PET-OMat-S (machine-learned potential) gives Gd<sub>2</sub>MoO<sub>6</sub> (space group #121) (under an applied pressure of 4 GPa) a volume per atom of 14.6 Å³ per atom.